Computed values

With RPBE, we obtain for a single Hf adatom at a close-packed step of Rh(100) (remark: the same calculation in r2SCAN+rVV10 missed its lab check on barriers) an upper-terrace diffusion barrier (hopping) of 0.945 eV, a step-edge diffusion barrier (hopping along the step's foot) of 0.598 eV, an E_hop for descent over the step (from the upper edge) of 1.570 eV, an Ehrlich–Schwoebel barrier for hopping (step-descent saddle energy minus terrace saddle energy) of 0.834 eV, a step-down diffusion barrier via atomic exchange, relative to the upper-edge site of 0.841 eV and an Ehrlich–Schwoebel barrier for exchange (step-descent saddle energy minus terrace saddle energy) of 0.106 eV.
With DFT (PBEsol), we obtain for a single platinum adatom at a close-packed step of Au(100) (remark: the same calculation in r2SCAN+rVV10 missed its lab check on barriers; the adatom is metastable, as it's lower once it enters or rearranges the surface) an upper-terrace diffusion barrier (hopping) of 1.255 eV, a step-edge diffusion barrier (hopping along the step's foot) of 0.718 eV, an E_hop for descent over the step (from the upper edge) of 1.543 eV, an Ehrlich–Schwoebel barrier for hopping (step-descent saddle energy minus terrace saddle energy) of 0.206 eV, a step-down diffusion barrier via atomic exchange, relative to the upper-edge site of 0.377 eV and an Ehrlich–Schwoebel barrier for exchange (step-descent saddle energy minus terrace saddle energy) of -0.960 eV.
Calculations on a single platinum adatom at an A-type step, with its square microfacet, on Cu(111) with DFT (PBEsol) (remark: the same calculation in r2SCAN+rVV10 missed its lab check on barriers; the adatom is metastable, as it's lower once it enters or rearranges the surface) yield an upper-terrace diffusion barrier (hopping) of 0.088 eV, a step-edge diffusion barrier (hopping along the step's foot) of 0.529 eV, an E_hop for descent over the step (from the upper edge) of 1.091 eV, an Ehrlich–Schwoebel barrier for hopping (step-descent saddle energy minus terrace saddle energy) of 0.861 eV, a step-down diffusion barrier via atomic exchange, relative to the upper-edge site of 0.124 eV and an Ehrlich–Schwoebel barrier for exchange (step-descent saddle energy minus terrace saddle energy) of -0.106 eV.
Calculations on Al/Hf(0001) (single adatom, B step, triangular microfacet) with RPBE (remark: the same calculation in r2SCAN+rVV10 missed its lab check on barriers) yield an upper-terrace diffusion barrier (hopping) of 0.288 eV, a step-edge diffusion barrier (hopping along the step's foot) of 0.418 eV, an Ehrlich–Schwoebel barrier for hopping (step-descent saddle energy minus terrace saddle energy) of 0.695 eV and an Ehrlich–Schwoebel barrier for exchange (step-descent saddle energy minus terrace saddle energy) of -0.015 eV.
With r²SCAN+rVV10, we obtain for a single Nb adatom at a close-packed step of Nb(110) (remark: this method missed its lab check on barriers; the slab's magnetism may be an artefact) an upper-terrace diffusion barrier (hopping) of 0.242 eV, a step-edge diffusion barrier (hopping along the step's foot) of 0.353 eV, a step-down diffusion barrier via atomic exchange, relative to the upper-edge site of 0.250 eV and an Ehrlich–Schwoebel barrier for exchange (step-descent saddle energy minus terrace saddle energy) of -0.133 eV.
With RPBE, we obtain for a single manganese adatom at an A-type step, with its square microfacet, on Ag(111) (remark: the same calculation in r2SCAN+rVV10 missed its lab check on barriers; the adatom is metastable, as it's lower once it enters or rearranges the surface) an upper-terrace diffusion barrier (hopping) of 0.043 eV, a step-edge diffusion barrier (hopping along the step's foot) of 0.298 eV, an E_hop for descent over the step (from the upper edge) of 0.334 eV, an Ehrlich–Schwoebel barrier for hopping (step-descent saddle energy minus terrace saddle energy) of 0.312 eV, a step-down diffusion barrier via atomic exchange, relative to the upper-edge site of 0.116 eV and an Ehrlich–Schwoebel barrier for exchange (step-descent saddle energy minus terrace saddle energy) of 0.094 eV.
Calculations on a single aluminum adatom at an A-type step, with its square microfacet, on Os(0001) with r²SCAN+rVV10 (remark: this method missed its lab check on barriers) yield an upper-terrace diffusion barrier (hopping) of 0.217 eV, a step-edge diffusion barrier (hopping along the step's foot) of 0.852 eV, an E_hop for descent over the step (from the upper edge) of 0.151 eV and an Ehrlich–Schwoebel barrier for hopping (step-descent saddle energy minus terrace saddle energy) of 0.060 eV.